DFT results

dipotassium nickel tetrafluoride in I4/mmm, +2.4% equibiaxial strain in (001) / DFT-PBEsol / relative change in the (001) interplanar spacing: -1.423 %
MoO12W3 in P4, -2% equibiaxial strain in (001) / DFT-PBEsol / relative change in the (001) interplanar spacing: 0.714 %
Al4Cu3Ti7 in P4mm, -1% equibiaxial strain in (001) / DFT-PBE / relative change in the (001) interplanar spacing: 1.159 %
D022 niobium trialuminide, +1.5% equibiaxial strain in (001) / DFT-PBEsol / relative change in the (001) interplanar spacing: -0.539 %
CaO6SrTi2 in P4mm, -3% equibiaxial strain in (001) / DFT-PBE / relative change in the (001) interplanar spacing: 12.13 %
GeSnTe2 in P4/mmm, +1% equibiaxial strain in (001) / DFT-r2SCAN / relative change in the (001) interplanar spacing: -0.015 %
Pb3SnTe4 in P4/mmm, -1.2% equibiaxial strain in (001) / DFT-PBE / relative change in the (001) interplanar spacing: 0.078 %
CdZnS2 in P-4m2, +2.25% biaxial strain in the (001) plane / DFT-PBEsol / relative change in the (001) interplanar spacing: -3.049 %